Simulation summary

We ran HSE06 on H vacancy in C14H14N12O6Zn (P-1) (site 2i at 0.1 0.56 0.29) and found that its ε(+1/0) − E_v is 0.51 eV, its E_c − ε(+1/0) is 3.64 eV, its ε(0/-1) − E_v is 3.17 eV and its E_c − ε(0/-1) is 0.97 eV.
We ran HSE06 on O_As in CuAl3As2Se2 (P-4m2, #115) (remark: further charges may be stable) and found that its ε(+1/-1) − E_v is 1.04 eV and its E_c − ε(+1/-1) is 0.99 eV.
When N_O in Sr2InTaO6 (C2/m, #12) (Wyckoff position 8j (0.04, 0.26, 0.3)) is calculated with r²SCAN with HSE06 band edges, the ε(+3/+2) − E_v is 0.96 eV, the E_c − ε(+3/+2) is 4.76 eV, the ε(+2/0) − E_v is 1.69 eV, the E_c − ε(+2/0) is 4.03 eV, the ε(0/-1) − E_v is 2.03 eV and the E_c − ε(0/-1) is 3.69 eV.
When F on Te's site in Cd3TeS2 (Fdd2) is calculated with HSE06, the ε(+1/0) − E_v is 1.65 eV and the E_c − ε(+1/0) is 0.02 eV.
When H_i in brannerite-type zinc metavanadate (C2/m, #12) is calculated with HSE06, the ε(+1/0) − E_v is 2.09 eV and the E_c − ε(+1/0) is 1.72 eV.
When the V_Te–V_Te complex in zinc telluride is calculated with r²SCAN (remark: v_Te–v_Te can rearrange into a lower defect), the ε(+4/+2) − E_v is -0.13 eV and the ε(+2/0) − E_v is 0.77 eV.
When Ta on Hf's site next to interstitial N in monoclinic HfO2 (P21/c) is calculated with HSE06 (remark: Ta_Hf–N_i can rearrange into a lower defect), the ε(-3/-4) − E_v is 5.65 eV and the E_c − ε(-3/-4) is 0.04 eV.
When the Cl_O–Ta_Zr complex in monoclinic zirconium dioxide (P2_1/c, #14) is calculated with PBE0, the ε(+4/+2) − E_v is 0.78 eV, the ε(+2/+1) − E_v is 4.49 eV, the ε(+1/0) − E_v is 4.94 eV and the ε(0/-2) − E_v is 5.42 eV.